DFT results

[hybrid DFT (HSE06)] AlSc₂N₃ [P3̄m1], uniaxial strain ∥ [112̄0]: +1%: calculated bandgap = 1.31 eV
[LAK] CO₂ [P6₂22]: calculated bandgap = 7.10 eV